DFT results

According to RPBE-D3//r2SCAN+rVV10, NH₂(ads) on a-Al₂O₃, OH site density 7.2 /nm² (adsorbed without dissociation, 0.90/nm²) (remark: not checked against measurements; one small patch, and a learned potential made the glass; the surface is metastable, as it has a lower form) has an adsorption energy (negative if bound) of -0.96 eV.
At the RPBE-D3//r2SCAN+rVV10 level, MeSO3H adsorbed on dried amorphous SiO2, with strained, exposed Si and 1.4 free OH per nm² (adsorbed without dissociation, 0.69/nm²) (remark: the same calculation in r2SCAN+rVV10 missed its lab check; one small patch, and a learned potential made the glass; the surface is metastable, as it has a lower form; at best metastable, as a reacted form is lower in r2SCAN+rVV10) shows an adsorption energy (negative if bound) of -0.96 eV.
At the r2SCAN+rVV10 level, SiMe4 adsorbed on Si(111), with one CH3 on each top Si atom (coverage 0.87 per nm², intact) (remark: not checked against measurements) shows an adsorption energy (negative if bound) of -0.28 eV.
At the rev-vdW-DF2//r2SCAN+rVV10 level, MoCl₅(ads) on a-HfO₂, OH site density 6.7 /nm² (adsorbed without dissociation, 0.84/nm²) (remark: not checked against measurements; one small patch, and a learned potential made the glass; a bond of the surface opens) shows an adsorption energy (negative if bound) of -2.41 eV.
According to optB88-vdW//rev-vdW-DF2, SiH₂I₂ adsorbed on the O-precovered (12.1 nm⁻²), Si-terminated (112) surface of tetragonal MoSi₂ (in-plane cell area 1.24 nm²) (remark: the same calculation in rev-vdW-DF2 missed its lab check on clean surfaces; the surface itself rearranges; the layer has a lower arrangement that the search missed; may include a further rebuilding of the surface) has an adsorption energy E_ads (negative = bound) of -0.88 eV.
At the r2SCAN+rVV10 level, acetic acid adsorbed on bare bixbyite Y2O3(111) (adsorbed without dissociation, 0.52/nm²) (remark: at best metastable, as a reacted form is lower in r2SCAN+rVV10) shows an adsorption energy (negative if bound) of -1.61 eV.
According to r2SCAN+rVV10//rev-vdW-DF2, Ir(acac)(CO)2 adsorbed on Ir(111) precovered with 3.7 NH per nm² (1.61 nm² cell, acac: acetylacetonate) (remark: the same calculation in rev-vdW-DF2 missed its lab check on clean surfaces; the layer rearranges into a higher form than its reference, and a lower one may exist; the search may have missed a lower arrangement of the layer) has an adsorption energy E_ads (negative = bound) of -3.10 eV and a ΔΔE_ads vs. clean surface (positive = weaker binding) of 0.46 eV.
According to rev-vdW-DF2//r2SCAN+rVV10, AlMe3 adsorbed on GaN(0001), with NH2 on three in four of the top Ga atoms and NH3 on the rest (coverage 0.95 per nm², intact) (remark: not checked against measurements; the slab has an unscreened polarization field; counts from the monomer, though the vapour can be largely dimers) has an adsorption energy (negative if bound) of -0.91 eV.
At the ωB97M-V//r2SCAN+rVV10 level, Ti(OMe)4 adsorbed on hydroxylated monoclinic ZrO2(-111), with 4.5 bridging OH per nm² (coverage 0.75 per nm², intact) (remark: not checked against measurements; counts from the monomer, though the vapour can be largely dimers; a bond of the surface opens) shows an adsorption energy (negative if bound) of -3.65 eV.
According to rev-vdW-DF2//r2SCAN+rVV10, Hf(OMe)4 adsorbed on β-Si3N4(0001) with 6.0 F and 6.0 NH per nm² (coverage 0.67 per nm², intact) (remark: not checked against measurements; counts from the monomer, though the vapour can be largely dimers; at best metastable, as a reacted form is lower in r2SCAN+rVV10) has an adsorption energy (negative if bound) of -0.69 eV.
According to r2SCAN+rVV10//rev-vdW-DF2, Al(C2H5)3 adsorbed on Al/Co-terminated CoAl(110) (remark: the same calculation in rev-vdW-DF2 missed its lab check; some starts fell apart, so it may be short-lived; the slab's lower magnetic state isn't used) has an adsorption energy E_ads (negative = bound) of -1.89 eV and a formation energy relative to Al(s), CH₄(g) and H₂(g) of 2.99 eV.
According to r2SCAN+rVV10, C₂H₆ adsorbed on the clean Si-Co-Si-terminated CoSi₂(111) surface (adsorbed without dissociation, 0.91/nm²) (remark: not checked against measurements) has an adsorption energy (negative if bound) of -0.20 eV.
At the HSE06-D3//r2SCAN+rVV10 level, TiCl4 adsorbed on bare rutile GeO2(110) (coverage 0.93 per nm², intact) (remark: not checked against measurements; partly dissociated, with a bond stretched by over 18%; depends on the slab's thickness; at best metastable, as a reacted form is lower in r2SCAN+rVV10) shows an adsorption energy (negative if bound) of -1.61 eV.
According to rev-vdW-DF2, CH₃N(CH₃)CHCH₂ adsorbed on NiAl(110) exposing both Al and Ni atoms (remark: this method missed its lab check) has an adsorption energy E_ads (negative = bound) of -0.94 eV and a ΔE_f (vs. CH₄(g), NH₃(g), H₂(g)) of 3.48 eV.
According to rev-vdW-DF2, enol acetylacetone adsorbed on clean Ru(0001) (adsorbed without dissociation, 0.99/nm²) (remark: the same calculation in r2SCAN+rVV10 missed its lab check) has an adsorption energy (negative if bound) of -1.73 eV.
According to RPBE//rev-vdW-DF2, Al(CH₃)₂F on Mo(111) (remark: the same calculation in rev-vdW-DF2 missed its lab check) has an adsorption energy E_ads (negative = bound) of -1.97 eV and a reaction energy to form it from solid aluminum and gaseous CH₄, HF and H₂ of -1.93 eV.
At the rev-vdW-DF2 level, TaI₄(ads) on Al₃Ta(110) with Al termination (remark: this method missed its lab check) shows an adsorption energy E_ads (negative = bound) of -3.59 eV and a formation energy relative to Ta(s), HI(g) and H₂(g) of -5.64 eV.
According to HSE06-D3//r2SCAN+rVV10, thiophene adsorbed on amorphous Si2N2O with 1.7 NH2, 3.4 OH and 3.4 NH per nm² (adsorbed without dissociation, 0.85/nm²) (remark: not checked against measurements; one small patch, and a learned potential made the glass; the surface is metastable, as it has a lower form) has an adsorption energy (negative if bound) of -0.63 eV.
According to RPBE-D3//r2SCAN+rVV10, SiH₂Cl₂ adsorption on clean P4_2/mnm TiO₂(110) (adsorbed without dissociation, 0.87/nm²) (remark: not checked against measurements; depends on the slab's thickness; at best metastable, as a reacted form is lower in r2SCAN+rVV10) has an adsorption energy (negative if bound) of -0.65 eV.
At the r2SCAN+rVV10 level, SiH₃(NiPr₂)(ads) on clean Ta(110) (adsorbed without dissociation, 0.81/nm²) (remark: this method missed its lab check; at best metastable, as a reacted form is lower in r2SCAN+rVV10) shows an adsorption energy (negative if bound) of -2.97 eV.
At the rev-vdW-DF2 level, HfCl₄ on the bare (001) surface of TiSi₂ in the C54 structure (adsorbed without dissociation, 0.64/nm²) (remark: not checked against measurements; may include a relaxation of the slab itself; partly dissociated, with a bond stretched by over 18%; the thin slab distorts; the surface is metastable, as it has a lower form) shows an adsorption energy (negative if bound) of -3.35 eV.
According to optB88-vdW//rev-vdW-DF2, a cyclo[C(CHCH₃)CHCHCHCH] adsorbate on Ni-terminated Ni₂Si(100) in the δ phase (setting with b < a < c) (remark: the same calculation in rev-vdW-DF2 missed its lab check) has an adsorption energy E_ads (negative = bound) of -2.57 eV and an E_f (vs. CH₄(g), H₂(g)) of 5.65 eV.
At the rev-vdW-DF2 level, N2 adsorbed on Al-terminated θ-CuAl2(001) (remark: this method missed its lab check; the surface itself rearranges) shows an adsorption energy E_ads (negative = bound) of -0.45 eV and an E_f (vs. NH₃(g), H₂(g)) of 1.24 eV.
According to RPBE//rev-vdW-DF2, SiH₃Cl adspecies on the Si-terminated (011) surface of IrSi (cell axes b < a < c) (remark: the same calculation in rev-vdW-DF2 missed its lab check; some starts fell apart, so it may be short-lived) has an adsorption energy E_ads (negative = bound) of 0.20 eV and a ΔE_f (vs. SiH₄(g), HCl(g), H₂(g)) of -0.48 eV.